Compound  Symmetry  Functional  Lowest zone-center optical phonon frequency (negative if imaginary) [1/cm]
Cu₃Ni₃Co₂  P4mm  SevenNet-0 (machine-learned potential)  62.03